Calculated properties

Hf₃Si₂ [P4/mbm, no. 127], (101) facet, 8.0 Å film | HSE | density of states within about 0.2 eV of the Fermi level: 0.535 states/eV per atom
ZrCd [P4/nmm, no. 129], (110) facet, 8.7 Å film | GGA-PBEsol | density of states within about 0.2 eV of the Fermi level: 0.855 states/eV per atom
Ta₂NbAsP₂, (010) slab, about 15 Å thick ({10-10} on the underlying hexagonal axes), with W for the outermost Ta | HSE | density of states within about 0.2 eV of the Fermi level: 0.359 states/eV per atom
La₂Pd₆Sn [P3̄m1, no. 164], (101̄1) facet, 7.7 Å film | r2SCAN+D3(BJ)-ATM | density of states within about 0.2 eV of the Fermi level: 0.436 states/eV per atom
FeCo3Ge [Cmcm], (001) surface, 5.9 Å film | HSE | density of states within about 0.2 eV of the Fermi level: 0.215 states/eV per atom | spin polarisation near the Fermi level: 10.96 % | largest spin moment on one atom: 3.372 μB
Ca₂MgIn₆ [P3̄m1, no. 164], (112̄0) facet, 9.6 Å film | HSE12s | density of states within about 0.2 eV of the Fermi level: 0.485 states/eV per atom
LaScSe₂, (112̄0) slab, about 12 Å thick (on the ordered crystal's own axes), with Sm for the outermost La | GGA-PBEsol | density of states within about 0.2 eV of the Fermi level: 1.405 states/eV per atom | spin polarisation near the Fermi level: 65.29 % | largest spin moment on one atom: 5.766 μB
perovskite calcium iridate, (001) facet, 10.5 Å film | r²SCAN | density of states within about 0.2 eV of the Fermi level: 0.695 states/eV per atom
Ru5Co2 [R-3m], (11-20) surface, 4.0 Å film | GGA-PBEsol | density of states within about 0.2 eV of the Fermi level: 1.465 states/eV per atom | spin polarisation near the Fermi level: -18.18 % | largest spin moment on one atom: 1.810 μB
HfTiGe [I4/mmm, no. 139], (001) facet, 7.4 Å film | WC | density of states within about 0.2 eV of the Fermi level: 1.102 states/eV per atom
tetragonal SrNbO₃, (100) facet, 8.5 Å film | HSE | density of states within about 0.2 eV of the Fermi level: 0.292 states/eV per atom
ScHfP₂ [R3̄m, no. 166], (112̄0) facet, 12.9 Å film | r2SCAN+SOC | density of states within about 0.2 eV of the Fermi level: 0.430 states/eV per atom
YAu₄Sn [P4/mmm, no. 123], (101) facet, 13.5 Å film | r2SCAN+SOC | density of states within about 0.2 eV of the Fermi level: 0.373 states/eV per atom
MnSeTe [P3m1, no. 156] | rVV10 | density of states within about 0.2 eV of the Fermi level: 0.472 states/eV per atom | mean Fermi velocity: 3.813 10⁵ m/s | spin polarisation near the Fermi level: 34.21 % | largest spin moment on one atom: 3.155 μB | magnetocrystalline anisotropy (positive for an easy axis): 0.434 meV/atom | magnetocrystalline anisotropy per volume (positive for an easy axis): 2.899 MJ/m³
IrZn₂Ge [P6₃/mmc, no. 194], (0001) facet, 4.1 Å film | rev-vdW-DF2 | density of states within about 0.2 eV of the Fermi level: 0.254 states/eV per atom
Ru2Co3 [Immm], (110) surface, 8.4 Å film | LDA | density of states within about 0.2 eV of the Fermi level: 1.534 states/eV per atom | spin polarisation near the Fermi level: -29.71 % | largest spin moment on one atom: 1.592 μB
Sr5AgZn4 [P4/mmm], (101) surface, 7.5 Å film | r²SCAN | density of states within about 0.2 eV of the Fermi level: 0.791 states/eV per atom
HfPt2, (101) film, about 13 Å thick ({301} on the underlying tetragonal axes), with Pd for the outermost Pt | HSE | density of states within about 0.2 eV of the Fermi level: 0.316 states/eV per atom
AgCu₃, (110) slab, about 8 Å thick ({100} on the underlying cubic axes), with In for the outermost Ag | HSE | density of states within about 0.2 eV of the Fermi level: 0.294 states/eV per atom
Rh₂Pt [Pnma, no. 62], (100) facet, 5.4 Å film | r2SCAN+SOC | density of states within about 0.2 eV of the Fermi level: 2.084 states/eV per atom
La₄Sc, (110) slab, about 8 Å thick ({100} on the underlying cubic axes), with Gd for the outermost La | HISS | density of states within about 0.2 eV of the Fermi level: 0.825 states/eV per atom | spin polarisation near the Fermi level: 28.27 % | largest spin moment on one atom: 7.650 μB
AuIn₄Sb [R3̄m, no. 166] | r2SCAN+SOC | density of states within about 0.2 eV of the Fermi level: 0.397 states/eV per atom
Y2ZrRh3 [P-3m1], (10-10) surface, 16.3 Å film | HSE | density of states within about 0.2 eV of the Fermi level: 0.374 states/eV per atom
YHfCu₄ [P4/mmm, no. 123], (110) facet, 9.4 Å film | AM05 | density of states within about 0.2 eV of the Fermi level: 0.628 states/eV per atom
Sc₄SbTe₃ [I4/mmm, no. 139], (100) facet, 14.5 Å film | r²SCAN | density of states within about 0.2 eV of the Fermi level: 0.620 states/eV per atom
YNiCuZn [R3m, no. 160], (112̄0) facet, 4.1 Å film | GGA-PBEsol | density of states within about 0.2 eV of the Fermi level: 0.527 states/eV per atom
KSmS₂ [R3̄m, no. 166] | LDA+U | density of states within about 0.2 eV of the Fermi level: 1.048 states/eV per atom | mean Fermi velocity: 1.267 10⁵ m/s | spin polarisation near the Fermi level: 79.29 % | largest spin moment on one atom: 5.259 μB
SrAu₆Si [R3̄m, no. 166], (101̄0) facet, 3.9 Å film | HSE | density of states within about 0.2 eV of the Fermi level: 0.208 states/eV per atom
Ti₂NiAl₃, (101̄0) slab, about 9 Å thick (on the ordered crystal's own axes), with Cu for the outermost Al | HSE | density of states within about 0.2 eV of the Fermi level: 0.381 states/eV per atom | spin polarisation near the Fermi level: 24.80 % | largest spin moment on one atom: 1.341 μB
Sc2PdCu2 [P4/mbm], (100) surface, 13.7 Å film | BEEF-vdW | density of states within about 0.2 eV of the Fermi level: 0.797 states/eV per atom
La₅GaSe₄ [I4/m, no. 87], (100) facet, 9.6 Å film | r²SCAN | density of states within about 0.2 eV of the Fermi level: 0.531 states/eV per atom
CoNi₃Cu₂ [P3m1, no. 156], (112̄0) facet, 4.9 Å film | r²SCAN | density of states within about 0.2 eV of the Fermi level: 0.759 states/eV per atom | spin polarisation near the Fermi level: -58.85 % | largest spin moment on one atom: 2.108 μB